First-principles data

## extra Ir atom in fluorosilicate glass (SiOF) with 7% F, net charge 0, mean of per-cell minimum-energy sites
r2SCAN+rVV10 on r2SCAN geometries results
remark: not checked against measurements; the glass is a bond-switching model
solution energy (against bulk Ir): 5.13 eV
solution energy (against a free Ir atom): -2.45 eV

## dissociation of adsorbed CHCHCHCCH into adsorbed CHCCH and C2H2 on the Si-terminated TaSi2(10-12) surface
rev-vdW-DF2 results
remark: not checked against measurements; the surface itself rearranges
reaction energy (each species adsorbed separately): -0.31 eV

## Si0.5Ge0.5(100)(2×1) surface with one hydrogen atom bonded to each end of every dimer, surface Ge atom (bonded to H and 2 Ge; 0.3 Å above the adsorbate-free surface's top heavy atom) beside intact adsorbed 1,3-dimethylimidazol-2-ylidene, 0.82 nm⁻² coverage
r2SCAN ΔSCF on r2SCAN+rVV10 geometries results
remark: one random arrangement of the alloy; a 3p hole stands in for the 3d one; at best metastable, as a reacted form is lower; a bond of the surface opens
core-level Ge 3d5/2 binding energy (from the vacuum level of the adsorbate-free surface, calibrated to one measured line): 32.85 eV
core-level Ge 3d5/2 binding-energy shift (relative to the substrate's own line): -0.79 eV
initial-state part of the Ge 3d5/2 shift (relative to the substrate's own line): -0.93 eV
final-state (screening) part of the Ge 3d5/2 shift (relative to the substrate's own line): 0.14 eV

## Ba-substituted perovskite SrTiO3 (3 Ba on Sr sites per 4 formula units), lowest arrangement found, (001) film at +1% biaxial strain, space group Pmm2, pseudocubic axes a ≤ b
PBEsol on r2SCAN+rVV10 geometries results
remark: this method missed its lab check; for one orientation of the dopants
optical permittivity along a: 5.77
optical permittivity along b: 5.77
optical permittivity along c: 6.26

## zincblende boron phosphide [F-43m, #216], substitutional hydrogen on the phosphorus site, charge-neutral defect, H displaced from the lattice site after relaxation
DFT-PBEsol results
remark: from a small supercell, whose images affect the defect strongly
on-site force constant of H (softest direction): 2.4 eV/Å²
on-site force constant of H (intermediate direction): 2.4 eV/Å²
on-site force constant of H (stiffest direction): 22.8 eV/Å²

## reaction Rh(acac)(CO)2* + H* → Rh(CO)2* + Hacac* on Rh(111), Hacac: acetylacetone (enol), acac: acetylacetonate
r2SCAN+rVV10//rev-vdW-DF2 results
remark: this method puts whole depositions too far uphill; the slab's lower magnetic state isn't used
reaction energy (each species adsorbed separately): 0.31 eV

## copper [Fm-3m, #225], tungsten as a solute on the (100) face, surface: vicinal (9 -1 1), unreconstructed, step direction: [011], terrace width: 11.4 Å, line density: 1 W per 7.6 Å of step, site: terrace center, top layer, substituting Cu
DFT-PBEsol results
remark: converged only to about 0.04 eV
change in the work function from the clean surface's: 0.09 eV

## ZnO (P63mc) with Y on 2.78% of the Zn sites (1.2×10²¹ cm⁻³), periodic array of neutral dopants, at the undoped r2SCAN lattice, no spin-orbit coupling
HSE06 on r2SCAN geometries results
remark: this method missed its lab check
computed change in the band gap (undoped host with as many electrons in jellium): -0.136 eV
rise of the absorption edge (undoped host with as many electrons in jellium): 1.223 eV
optical effective mass (undoped host with as many electrons in jellium): 0.437 m_e
unscreened plasma energy (undoped host with as many electrons in jellium): 1.93 eV

## α-cristobalite SiO2(101) with 4.9 Q³ silanols/nm², O atom (in C4H10AlO4; bonded to C and O) of the adsorbed product of the step O-AlMe(OiPr)* + O3 → O-AlMe(OCMe2-OOOH)* (earlier: AlMe2(OiPr) monomer binds at O-H and loses Me as CH4), 0.61 nm⁻² coverage
HSE06 ΔSCF on r2SCAN+rVV10 geometries results
remark: its lab check passed, but had no case like this; the product may have lower forms
core-level O 1s binding energy (from the vacuum level of the adsorbate-free surface, calibrated to one measured line): 538.84 eV
core-level O 1s binding-energy shift (relative to the substrate's own line): 0.89 eV

## gaseous TiCl4(CO)⁺, doublet, cation of: carbonyltetrachlorotitanium
ωB97X-D3(BJ) results
largest Cl-Ti-Cl angle: 123 degrees

## self-trapped-hole peroxide center with net charge +2 in amorphous In-Ga mixed oxide ([In]:[Ga] = 1:1), on atoms within a few Å of an O site at the VBM, initially bonded to Ga (1.82 Å), Ga (1.88 Å) and In (2.26 Å)
DFT-r2SCAN results
remark: a learned potential made the glass; not checked against measurements, and a related check on crystals missed; a single hole may be bound too weakly; one site in one model
effective correlation energy U: -0.13 eV

## amorphous indium gallium oxide with an atomic In:Ga ratio of 3:1, Ga atom (bonded to 4 O at 1.79 to 1.91 Å), melt-quench model no. 2, without defects
HSE06 on r2SCAN geometries results
remark: such values missed their lab check; a learned potential made the glass
quadrupole coupling C_Q of ⁷¹Ga: 16.2 MHz

## initially bare bixbyite In2O3(111), after replacing 3.4 O per nm² by S, 1.78 nm² surface cell
r2SCAN+rVV10 results
number of broken back bonds in the cell: 0.0

## elementary step Ni(CO)3* + * → Ni(CO)2* + CO* on Ni(111)
harmonic transition-state theory on RPBE//rev-vdW-DF2 results
remark: no saddle was found on the path; a reactant or product has no intact minimum
log10 of the backward rate constant in s⁻¹ (300 °C, per site at unit coverages): 10.8

## amorphous In-Ga-Zn oxide (In:Ga:Zn = 1:3:2), Ga atom (bonded to 5 O; 2.62 Å from the defect) at an O vacancy holding two H (charge +2; as one H on metal and a hydroxyl; the missing O was bonded to 2 In, 1 Ga and 1 Zn; nearest metals Ga at 1.7 Å, In at 2.2 Å, Zn at 2.6 Å, In at 2.7 Å and Ga at 3.7 Å)
DFT-r2SCAN results
remark: not checked against measurements; a learned potential made the glass; without the cell's charged background, about 0.2 eV higher per unit of positive charge; with the core hole its sign may differ
initial-state Ga 1s binding-energy shift (relative to its element's mean in the defect-free film): 0.21 eV
initial-state Ga 1s binding-energy shift (relative to the same atom without the defect): 0.41 eV

## SiO2 on Si0.75Ge0.25(001) strained to the silicon lattice, Si dangling bond (backed by two Si and one Ge, a model of the Pb1 centre) near the interface, 1.0 Å into the Si0.75Ge0.25 from interface 1, total charge 0, reaction: Si-H + H2O → Si-OH + H2
RPBE results
remark: one path at one site in one model; not checked against measurements
forward barrier: 1.98 eV